Simulation summary

MgGeP2 (I-42d), electrons; HSE06 with spin–orbit coupling; thermopower at 600 K for a doping level of 1e+18 cm⁻³: -564 μV/K; thermopower at 600 K for a doping level of 1e+19 cm⁻³: -371 μV/K; thermopower at 600 K for a doping level of 1e+20 cm⁻³: -200 μV/K; thermopower at 600 K for a doping level of 1e+21 cm⁻³: -86 μV/K
Sr3B6O11F2 (P21); r2SCAN meta-GGA (remark: signs depend on the cell's orientation); piezoelectric coefficient e14: 0.15 C/m2; piezoelectric coefficient e16: -0.16 C/m2; piezoelectric coefficient e21: 0.06 C/m2; piezoelectric coefficient e22: -0.05 C/m2; piezoelectric coefficient e23: -0.14 C/m2; piezoelectric coefficient e25: 0.02 C/m2